Simulation summary

[PBE+D3(BJ)] In3GaSe2S2 [P3m1], biaxial ε∥ = -3.6%, (0001) plane: cell volume per atom = 25.1 Å3/atom